Calculated properties

tetragonal cuprous mercuric iodide(101) slab, 16.7 Å thick film by PBEsol => electron affinity 4.12 eV
NiFe(001) slab (Pmma), 4.3 Å thick film by PBEsol => surface energy 2.37 J/m2